Task: estimate the transition-state theory on HSE06-D3(BJ)//r²SCAN+rVV10 result for the reaction C4H11O3Si* + H2O → Si(nBu)(OH)3 + OH* at a full inhibitor layer of butyltrihydroxysilane (bound by Si(nBu)(OH)3 + OH* → SiC4H11O3* + H2O; 4.2 per nm²) on amorphous HfO2 with 6.7 OH per nm² (1.19 nm² cell, gas at 10 Pa) (remark: r2SCAN+rVV10 missed its lab check on layers' densities and losses; a higher saddle may lie on the way; a lower path may exist; one patch of a glass that a learned potential made; the loss may only thin the layer; the reference surface relaxed to a lower form).
Answer: log10 of the net rate per site in s⁻¹, ignoring competing reactions (150 °C) -5.3, log10 of the net rate per site in s⁻¹, ignoring competing reactions (250 °C) -3.1, log10 of the net rate per site in s⁻¹, ignoring competing reactions (350 °C) -2.4 and log10 of the net rate per site in s⁻¹, ignoring competing reactions (450 °C) -2.0

Q: What does transition-state theory on optB88-vdW//r²SCAN+rVV10 give for the reaction [C5H7O2]* + Ru(cymene)(chd) → [C5H7O2]Ru(cymene)* + chd (Ru(cymene)(chd) = (1,3-cyclohexadiene)(p-cymene)ruthenium) at a full inhibitor layer of acetylacetone (enol) (bound by Hacac → C5H7O2* + ½ H2; 3.4 per nm²), less one molecule per cell, on clean TiN(100) (10 Pa gas pressure, 1.78 nm² cell) (remark: not checked against measurements; a higher saddle may lie on the way; a spectator ligand has slipped on or left its metal; from a constrained structure, not a true saddle; its electronic state is in doubt; with estimated vibrations)?
A: The log10 of the net rate per site in s⁻¹, ignoring competing reactions (150 °C) is -26.1, the log10 of the net rate per site in s⁻¹, ignoring competing reactions (250 °C) is -21.6 and the log10 of the net rate per site in s⁻¹, ignoring competing reactions (350 °C) is -18.5.